{"compound": "ordered Ga0.5Al0.5P", "space_group": "Pmc21, orthorhombic", "system": "uniaxial strain ε = +2.4% along [001]", "method": "SevenNet-l3i5 (machine-learned potential)", "E_strain [meV/atom]": 5.507, "axial stress under uniaxial loading (tensile positive) [GPa]": 3.552}
{"compound": "Nb2AsP", "space_group": "Imm2", "system": "-1% biaxial strain in the (100) plane", "method": "MACE-MPA-0 (machine-learned potential)", "E_strain [meV/atom]": 3.631, "mean in-plane stress (negative in compression) [GPa]": -3.593}
{"compound": "Al2Zr4SbP", "space_group": "Pm, monoclinic", "system": "+3% biaxial (001) strain at constant perpendicular cell length", "method": "MACE-MPA-0 (machine-learned potential)", "E_strain [meV/atom]": 27.93, "mean in-plane stress (negative in compression) [GPa]": 7.057}
{"compound": "CoPd", "space_group": "P3m1", "system": "+1.2% uniaxial strain along [0001]", "method": "EAM (force field)", "E_strain [meV/atom]": 1.128, "axial stress under uniaxial loading (tensile positive) [GPa]": 2.294}